Simulation summary

r2SCAN+rVV10 run on La₂Hf₂O₇ in the amorphous state, reaction La-O + H2O → La-OH + H-O of one molecule with one La-O bond, at one 2.5 Å bond picked for a low product, with the attacked La bonded to 7 O, and the leaving O to 2 Hf and 1 La at angles of 105° and 108° to the bond, with the molecule beside it, before it reacts (remark: a learned potential made the glass; other bonds change too) finished: Bader charge of the attacked La = 2.18 e, Bader charge of the leaving O = -1.30 e, Bader charge of the molecule's O = -1.34 e, Bader charge of the transferred H = 0.66 e
r2SCAN+rVV10 run on La₂O₃ in the amorphous state, reaction La-O + H2O → La-OH + H-O of one molecule with one La-O bond, at one 2.34 Å bond picked as typical, with the attacked La bonded to 7 O, and the leaving O to 4 La at angles of 96°, 102° and 102° to the bond, in the product (remark: a learned potential made the glass; other bonds change too; the attacked bond doesn't fully break; the search may have missed a lower form) finished: Bader charge of the attacked La = 2.08 e, Bader charge of the leaving O = -1.39 e, Bader charge of the molecule's O = -1.36 e, Bader charge of the transferred H = 0.61 e